Q: What does r²SCAN give for CaMg$_6$Sc (P4/mmm, #123)?
A: The Sc quadrupolar coupling magnitude is 2.37 MHz and the maximum scandium nuclear quadrupole resonance (NQR) frequency is 0.509 MHz.

Q: What does r²SCAN give for Ba2Mg12In5 (R-3m)?
A: The nearest-neighbour spacing d(In–In) is 2.92 Å, the shortest Mg–In bond length is 3.01 Å, the nearest-neighbour spacing d(Mg–Mg) is 3.06 Å and the shortest Ba–In bond length is 3.57 Å.

Task: estimate the r²SCAN+rVV10 result for CsGeSe$_4$Sm (P2$_1$2$_1$2$_1$, #19).
Answer: electron effective mass for density of states calculations 2.6 m0, N$_c$ at 300 K 1.1e+20 cm^-3, energy of the next conduction band above the lowest one 0.00 eV, hole mass 0.77 m0, density of states effective mass of holes 1.7 m0 and valence band effective density of states N$_v$ at 300 K 5.4e+19 cm^-3

Q: What does r²SCAN give for B$_6$CHf$_7$N$_2$ (Cmmm, #65)?
A: The DOS at the Fermi level is 0.26 per eV per atom.

Task: estimate the r²SCAN result for Zr5Ru6Al (Immm).
Answer: C$_{11}$ 314 GPa, C$_{12}$ 111 GPa, C$_{13}$ 160 GPa, C$_{22}$ 358 GPa, C$_{23}$ 112 GPa and C$_{33}$ 314 GPa

Task: estimate the r²SCAN result for Ga$_2$Zr (I4$_1$/amd, #141).
Answer: reflectance (λ = 450 nm) 56 %, reflectance (λ = 550 nm) 55 %, reflectance (λ = 633 nm) 52 % and reflectance (λ = 650 nm) 53 %

Task: estimate the r²SCAN result for Mg2Ni6N (Fm-3m).
Answer: mean Mg Bader volume 5.0 Å^3, mean Ni Bader volume 13.6 Å^3 and mean N Bader volume 7.8 Å^3

Q: What does r²SCAN give for Au$_9$La$_3$Pd$_2$ (Immm, #71)?
A: The ρ × λ (worst axis) is 37.4 ×10⁻¹⁶ Ω m².

Q: What does r²SCAN+U give for cubic perovskite strontium ferrate(IV)?
A: The interband contribution to ε$_2$ at 3 eV is 10 and the interband contribution to ε$_2$ at 5 eV is 0.86.

Experiment gives CsF (Fm-3m) a bulk modulus of 23.5 GPa (rock-salt).
Q: What does r²SCAN give for rock-salt CsF (Fm-3m)?
A: The bulk modulus B is 26 GPa.

Q: What does r²SCAN give for AgF$_6$InNa$_2$ (R3, #146)?
A: The shear modulus is 13.7 GPa, the elastic modulus (E) is 37.6 GPa, the Poisson's ratio (μ) is 0.37, the density is 4.37 g cm⁻³, the incompressibility K is 46.0 GPa and the universal anisotropic index is 0.27.

Q: What does r²SCAN+rVV10 give for AgAs$_2$In$_3$S$_2$ (P$\bar{4}$m2, #115)?
A: The ΔE$_f$ is -0.43 eV per atom.

Q: What does r²SCAN+rVV10 give for Se$_5$Tl$_4$U (I4/m, #87)?
A: The number of 6s electrons per thallium atom in filled states is 1.8, the band center ε_6s − E$_{VBM}$ of occupied Tl states is -4.08 eV, the number of 6p electrons per thallium atom in filled states is 1.0, the number of 6d electrons per uranium atom in filled states is 2.8, the number of 5f electrons per uranium atom in filled states is 2.8 and the band center ε_5f − E$_{VBM}$ of occupied U states is -0.91 eV.

Q: What does r²SCAN+rVV10 give for C$_{20}$H$_{18}$N$_4$ (P$\bar{1}$, #2)?
A: The C$_{24}$ is 13.6 GPa, the C$_{25}$ is 3.9 GPa, the C$_{26}$ is 4.1 GPa, the C$_{34}$ is 6.2 GPa, the C$_{35}$ is 3.4 GPa and the C$_{36}$ is 2.6 GPa.

Task: estimate the r²SCAN result for CrLi$_7$N$_4$ (P4$_2$/nmc, #137).
Answer: shortest Cr–N bond length 1.81 Å and shortest Li–N bond length 2.03 Å

Q: What does r²SCAN give for BaCa$_6$Sr$_5$ (Immm, #71)?
A: The ρ × λ (worst axis) is 30.9 ×10⁻¹⁶ Ω m² and the degree of transport spin polarisation is -5 %.

Q: What does r²SCAN give for Ag3Zn2Al2 (P-1)?
A: The interband contribution to ε$_2$ at 3 eV is 9.4 and the interband contribution to ε$_2$ at 5 eV is 3.3.

Task: estimate the r²SCAN+rVV10 result for Cs$_2$PoSe (Pnma, #62).
Answer: shortest Po–Se bond length 2.96 Å and shortest Cs–Se bond length 3.56 Å

Task: estimate the HSE06 result for GeSe$_2$Sr (C2/c, #15).
Answer: theoretical bandgap energy 1.84 eV

Task: estimate the r²SCAN result for Fe$_2$PdRh$_9$ (P4/mmm, #123).
Answer: principal component of the electric field gradient at the iron site -0.64 ×10²¹ V/m², asymmetry parameter of the electric field gradient at Fe 0.00, principal component of the electric field gradient at the palladium site -1.80 ×10²¹ V/m², asymmetry parameter of the electric field gradient at Pd 0.00, Pd quadrupolar coupling magnitude 28.8 MHz and maximum palladium nuclear quadrupole resonance (NQR) frequency 8.63 MHz

Q: What does r²SCAN give for MnPd$_{10}$ (C2/m, #12)?
A: The local magnetic moment on Mn is 4.18 μ_B.

Q: What does r²SCAN+rVV10 give for Cr$_2$Na$_3$Te$_6$V (C2/m, #12)?
A: The ΔE$_f$ is -0.75 eV per atom.

Q: What does r²SCAN give for AlSiSr (P$\bar{6}$m2, #187)?
A: The real part ε$_1$ of the complex permittivity for 633 nm light is 8.8 and the ε″(633 nm) is 5.0.

Q: What does r²SCAN+U give for Y2AlVO6 (P21/c)?
A: The maximum integrated spin magnetization within an atomic sphere is 1.50 μ_B and the stabilization energy of the best altermagnetic state over the best competing magnetic state is -0.6 meV per magnetic atom.